With r²SCAN+U+rVV10, we obtain for monoclinic Br₇FeRe (space group No. 7) a magnitude of the Fe spin magnetic moment with spin-orbit coupling of 3.85 Bohr magnetons, a magnitude of the Re spin magnetic moment with spin-orbit coupling of 1.71 Bohr magnetons and a total spin moment (SOC included) of 2.06 μB per formula unit.
Calculations on trigonal O₆PtPuSr (space group No. 163) with r²SCAN yield a magnitude of the Pu spin magnetic moment with spin-orbit coupling of 1.95 Bohr magnetons and a total spin moment (SOC included) of 1.90 μB per formula unit.